Simulation summary

| compound | space group | system | theory | result |
|---|---|---|---|---|
| As2In7N2P3 | Imm2, no. 44 | - | PET-OMat-S (machine-learned potential) | formation energy -0.04 eV/atom |
| Pt3TeSe5 | Cm | -0.8% biaxial strain in the (010) plane | PBE+D3(BJ) | theoretical band gap 0.00 eV |